| Formula | Space group | Theory | Net magnetic moment [μB per atom] |
|---|---|---|---|
| BiNb₁₅N₂₀ | Cm, no. 8 | r2SCAN meta-GGA | 0.00 |